{"compound": "Σ3 (112)[1-10] symmetric tilt grain boundary in bcc Mo", "system": "pulled along its normal at 0 K with the lateral lattice held, 20-site bicrystal 2.7 Å across at its narrowest with boundaries 13 Å apart, 450 eV cutoff, strain counted from the clean bicrystal's length, tension positive", "method": "RPBE", "remark": "not fully relaxed", "normal stress under 21.75% tensile strain [GPa]": 23.8, "normal stress under 22.5% tensile strain [GPa]": 25.4, "normal stress under 24% tensile strain [GPa]": 25.0}
{"compound": "Σ11 (113)[1-10] symmetric tilt grain boundary in fcc Cu", "system": "pulled along its normal at 0 K with the lateral lattice held, 22-site bicrystal 2.5 Å across at its narrowest with boundaries 12 Å apart, 450 eV cutoff, strain counted from the clean bicrystal's length, tension positive", "method": "DFT (r2SCAN)", "normal stress under 0% tensile strain [GPa]": -0.5, "normal stress under 3% tensile strain [GPa]": 5.5, "normal stress under 6% tensile strain [GPa]": 10.3, "normal stress under 9% tensile strain [GPa]": 14.4, "normal stress under 12% tensile strain [GPa]": 17.8, "normal stress under 15% tensile strain [GPa]": 19.9}
{"compound": "Σ = 3 (111) symmetric tilt boundary about [11̄0] in bcc tungsten decorated with interstitial carbon", "system": "one C atom per 0.17 nm² of boundary, pulled along its normal at 0 K with the lateral lattice held, 30-site bicrystal 4.5 Å across at its narrowest with boundaries 14 Å apart, strain counted from the clean bicrystal's length, tension positive", "method": "DFT (r2SCAN)", "remark": "not fully relaxed; a rearranged structure's, as it has already given way in part", "normal stress under 26.25% tensile strain [GPa]": 33.0, "normal stress under 27% tensile strain [GPa]": 31.6}